Calculated properties

PBEsol + Boltzmann transport with a constant mean free path gives CaCuIn2 (space group Cmcm, No. 63) (r²SCAN geometry, a < c < b setting) (remark: the same calculation in r2SCAN missed its lab check) a 295 K ordinary Hall coeff. (low field, B along a, − for electrons, + for holes) of -3.02 ×10⁻¹⁰ m³/C, an ordinary Hall effect (OHE) coefficient in a weak b-axis magnetic field at 295 K (negative for electrons) of 3.43 ×10⁻¹⁰ m³/C, a RH (ordinary, B → 0, B ∥ c, T = 295 K, negative if electron-like) of 2.53 ×10⁻¹⁰ m³/C and an orientationally averaged weak-field ordinary Hall coefficient at 295 K of 0.982 ×10⁻¹⁰ m³/C.
LAK + Boltzmann transport with a constant mean free path predicts that In2Bi (space group P63/mmc, No. 194) (DFT-r2SCAN optimised crystal structure) (remark: the same calculation in r2SCAN missed its lab check; without dispersion, so weakly bound layers or chains may lie too far apart; a component's sign depends on the scattering that is assumed) has a 295 K ordinary Hall coeff. (low field, B along a, − for electrons, + for holes) of -5.08 ×10⁻¹⁰ m³/C, a RH (ordinary, B → 0, B ∥ c, T = 295 K, negative if electron-like) of -2.21 ×10⁻¹⁰ m³/C and an orientationally averaged weak-field ordinary Hall coefficient at 295 K of -4.12 ×10⁻¹⁰ m³/C.
PBEsol + Boltzmann transport with a constant mean free path gives Hf2Al3 (space group Fdd2) (r2SCAN structure, axes c < a < b) (remark: the same calculation in r2SCAN missed its lab check) a 295 K ordinary Hall coeff. (low field, B along a, − for electrons, + for holes) of 4.73 ×10⁻¹⁰ m³/C, an ordinary Hall effect (OHE) coefficient in a weak b-axis magnetic field at 295 K (negative for electrons) of 3.07 ×10⁻¹⁰ m³/C, a RH (ordinary, B → 0, B ∥ c, T = 295 K, negative if electron-like) of 6.09 ×10⁻¹⁰ m³/C and an orientationally averaged weak-field ordinary Hall coefficient at 295 K of 4.63 ×10⁻¹⁰ m³/C.
PBEsol + Boltzmann transport with a constant mean free path predicts that Cu (space group Fm-3m) (r2SCAN structure) (remark: the same calculation in r2SCAN missed its lab check) has a low-field Hall coefficient R0 at T = 295 K of -0.358 ×10⁻¹⁰ m³/C.